Compound; Symmetry; Theory; Lowest optical phonon frequency at Γ (imaginary shown as negative) [cm⁻¹]
V3RuN; Pm-3m; PBEsol; 117.6
OsGaIn; I4mm; r2SCAN; 120.2